1. CH3OH adsorbed on the Al/Ru termination of RuAl(110): rev-vdW-DF2 nearest-neighbour O_ads–Ru_surf distance 2.28 angstrom, C–H bond distance in the adsorbate 1.10 angstrom, C–O bond distance in the adsorbate 1.44 angstrom, O–H bond distance in the adsorbate 0.98 angstrom
2. H2O adsorbed on CH2CHCHCH2-precovered Ru(0001) with 2.0 CH2CHCHCH2 per nm², 1.02 nm² surface supercell: rev-vdW-DF2 nearest-neighbour O_ads–Ru_surf distance 2.36 angstrom, O–H bond distance in the adsorbate 0.98 angstrom